Simulation summary

Crystal & Symmetry & Theory & Modulus of rigidity (Hill average) [GPa] & Polycrystalline Young's modulus (Hill) [GPa] & Frequency of the highest optical mode at Γ in the computed cell [cm-1] & Mixing energy relative to BaGeO$_3$ and BaSnO$_3$ in the P212121 structure [meV/atom] & Poisson's ratio ν$_H$ in the Hill approximation & Longitudinal acoustic velocity (polycrystalline average) [km s⁻¹] \\
\hline
SnBa$_4$Ge$_3$O$_{12}$ & #1 & SevenNet-0+D3(BJ) (machine-learned potential) & 20.99 & 55.21 & 745.3 & 13.79 & 0.315 & 3.913 \\